{"formula": "tantalum niobium nitride (TaNb3N4)", "sg": "P2_1/m", "xc": "DFT-PBEsol", "computed bandgap energy [eV]": 0.00}
{"formula": "Al2AsGaInSb3", "sg": "Pm", "case": "+1% (001) biaxial strain", "xc": "DFT-HSE06", "computed bandgap energy [eV]": 0.19}